## [Fe(C3H2O4)2(H2O)2]²⁻ anion in water, octahedral, quintet, ligand bound by 4 carboxyl O; ligand, in any protonation state: malonate
B3LYP-D4/C-PCM with no outer waters results
shortest Fe–O bond distance to the ligand's carboxyl O: 2.071 Å
longest bonded Fe–O(carboxy) distance: 2.139 Å
Fe–OH2 bond length: 2.240 Å

## [Cd(SO4)(OH)(H2O)3]⁻ dissolved in water, trigonal bipyramidal, singlet, ligand bound by 1 sulfuryl O; ligand, in any protonation state: sulfate
B3LYP-D4/C-PCM with 12 explicit outer waters results
mean Cd–ligand bond length via the sulfuryl O donors: 2.347 Å
mean Cd–OH bond distance: 2.184 Å
mean Cd–O(H2O) bond length: 2.301 Å
count of donated hydrogen bonds to outer-sphere water: 4
nHB accepted from outer-shell waters: 7

## layer of SiO2 on top of Si3N4, added O atom (bonded to 2 Si at 1.60 to 1.62 Å with an angle of 125°; 0.7 Å into the amorphous SiO2 from the interface) at a Si dangling bond (backed by two N and one O) with added O (charge -1; 0.1 Å into the amorphous Si3N4 from the interface) in a stack
r2SCAN ΔSCF on HSE06 geometries results
remark: atoms' shifts narrowly missed their lab check; one small model of the interface; a lower structure may be missing
O 1s binding energy shift relative to the average inside the defect-free amorphous SiO2: -0.84 eV

## reaction AlH2(EtCp)* → AlH(EtCp)* + H* on Al-terminated Ni2Al3(10-11)
harmonic transition-state theory on r2SCAN+rVV10//rev-vdW-DF2 results
remark: the same calculation in rev-vdW-DF2 missed its lab check on barriers; an adsorbate's ring lies on the surface, and has nearly left its metal
log10 kf(200 °C) in s⁻¹: 9.7
log10 kf(300 °C) in s⁻¹: 10.7
log10 kf(400 °C) in s⁻¹: 11.5

## pristine Mo(110), Ti atom (bonded to 4 O) of intact adsorbed Ti(OiPr)4, coverage = 0.65/nm2
r2SCAN on r2SCAN+rVV10 geometries results
ground-state partial charge on Ti from Bader analysis: 1.93 e
Bader charge of Ti with the core hole (hole charge included): 1.56 e
gain in QTAIM electron population of the adsorbate due to the core hole (exaggerates the charge transfer): 1.20

## WCl6* + Si* → WCl5* + SiCl* step on Si-terminated tetragonal WSi2(112) bearing a Si precoverage of 14.5 atoms per nm², periodic surface cell of 1.24 square nanometres
optB88-vdW//rev-vdW-DF2 results
remark: the same calculation in rev-vdW-DF2 missed its lab check on clean surfaces' barriers; the surface itself rearranges; the layer rearranges into a lower form than its reference; the search may have missed a lower arrangement of the layer
Ea of the reverse step, with the products adsorbed apart as the reference: 2.48 eV

## MgO (Fm-3m), Li on Mg's site next to Na on Mg's site, charge -1, spin 1/2, about Cs symmetry, nucleus: O with 6 Mg at 2.11 to 2.17 Å, 2.7 Å from the atom with the most spin
r2SCAN on HSE06 geometries results
remark: HSE06, which gave the structure, may spread the hole too far; in a test radical the isotropic part was over 25% off the all-electron value
isotropic ¹⁷O hyperfine constant A_iso: -20.6 MHz
anisotropic ¹⁷O hyperfine coupling constant b (A∥ = a + 2b): -22.3 MHz

## amorphous InGaZnO4, reaction Ga-O + CH3OH → Ga-OCH3 + H-O of one molecule with one Ga-O bond, at one 1.84 Å bond picked for a low product, with the attacked Ga bonded to 4 O, and the leaving O to 2 Ga and 1 Zn at angles of 111° and 123° to the bond
r2SCAN+rVV10 results
remark: barely checked against measurements; a learned potential made the glass; other bonds change too; probably about 0.2 eV too low, to judge by coupled cluster on molecules; the search is unsure in glasses with a metal; includes the molecule's move from another atom, where it may react more easily
Ea (from the molecule's lowest state next to the bond): 0.76 eV

## gaseous GeMe3(NEt2), name: (diethylamino)trimethylgermane
binary-encounter-Bethe (BEB) theory on Hartree-Fock orbitals with an ωB97M-V threshold results
remark: this method missed its lab check
maximum total EI cross section: 25.2 Å²

## shorted Hf0.5Zr0.5O2 FeCAP (Pca21 phase, (001) orientation) with RuAl(110) on both sides, 8 cation planes thick, ordered alloy, CsCl-type RuAl strained to fit the film, abrupt single-domain model, polarization counted from cubic fluorite, with 1/2 N added for each outermost cation at its top interface, polarized toward the top interface, at the interface that the polarization points toward
r2SCAN+rVV10 results
remark: not checked against measurements
Hf(film)–Al(electrode) contacts per unit interface area: 5.0 per nm²
minimum Hf(film)–Al(electrode) interatomic distance d_min: 2.82 Å
avg. contact length, film Hf to electrode Al: 3.09 Å
Hf(film)–Ru(electrode) contacts per unit interface area: 5.0 per nm²
minimum Hf(film)–Ru(electrode) interatomic distance d_min: 2.83 Å
avg. contact length, film Hf to electrode Ru: 3.11 Å

## bare Ir(111) surface, band of the antisymmetric Co-C stretch of CH bonded to two C and Co (2 modes per cell) at the reacting site after the step CoCp(CO)2 → Co(C5H5)(CO)* + CO*, slab model with a cell area of 1.0 nm²
r2SCAN+rVV10 results
remark: the product may have lower forms
mean length of the bonds involved in the stretch: 2.076 Å
interatomic force constant along the bond axis, from the Cartesian Hessian: 4.9 eV/Å²
weight of the assigned motion in the band: 68 %

## hydrogen-covered AlN(0001), reaction N2H4(g) + H* → N2H3* + H2(g) (exchange with a surface group; the molecule's H atom bonds to the surface group's H atom, and the rest of the molecule stays on the surface) at a surface Al atom, 3/4 of top-layer atoms capped by H, 1.00 nm² supercell
rev-vdW-DF2//r2SCAN+rVV10 results
remark: not checked against measurements; other bonds change too
reverse barrier from the adsorbed products: 0.62 eV

## reaction Ru(CH3)Cp(CO)2* → Ru(cyclo[CCHCHCHCH])(CH3)(CO)2* + H* on Ru(0001) precovered with 10.1 H per nm², periodic surface cell of 1.59 square nanometres
harmonic transition-state theory on optB88-vdW//rev-vdW-DF2 results
remark: the same calculation in rev-vdW-DF2 missed its lab check on clean surfaces' barriers; the search may have missed a lower arrangement of the layer; may be too fast, as any rise to the separated fragments isn't counted
log10 kf(200 °C) in s⁻¹: 8.3
log10 kf(300 °C) in s⁻¹: 9.1
log10 kf(400 °C) in s⁻¹: 9.7
log10(sr) at 300 °C, with sr the reactive sticking coefficient without blocking by the layer: 0.0

## an extra Fe atom in organosilicate glass (SiCOH) with two methyl groups to three Si, charge +2, Fermi level at mid-gap, mean over cells' lowest sites
DFT (r2SCAN) results
remark: not checked against measurements; the glass is a bond-switching model
solution energy referenced to bulk Fe: 4.18 eV
E_sol (ref. free Fe atom): -0.45 eV

## bare C54-TiSi2(001), N atom (bonded to 2 C and Hf, and to Ti of the surface; one of 2 alike) of intact adsorbed HfCp(NMe2)3, coverage 0.64 per nm²
r2SCAN+rVV10 results
remark: the thin slab distorts; the surface is metastable, as it has a lower form; partly dissociated, with a bond stretched by over 18%; at best metastable, as a reacted form is lower
N-C bond length (min): 1.47 Å
maximum bond distance r_max(N–C): 1.48 Å

## amorphous Ga2O3 (a-Ga2O3), O atom (neighbours Ga at 1.78 Å (which has 4 O), Ga at 1.83 Å (5 O)), pristine structure from quench run 7, 1 eV line broadening, absolute energy scale set by the measured peak of ZnO
LAK with a full core hole on r2SCAN geometries results
remark: such values missed their lab check; a learned potential made the glass
photon energy at which the O K-edge absorption cross section first reaches 0.25 Mb: 532.00 eV
normalized first moment of the O K-edge XAS spectrum over 528–548 eV: 538.20 eV
energy position of peak 1 of 3 in the O K-edge X-ray absorption near-edge structure: 534.5 eV
photon energy of O K-edge absorption peak 2 of 3: 536.6 eV
oxygen K-edge NEXAFS peak position (3rd peak out of 3): 540.7 eV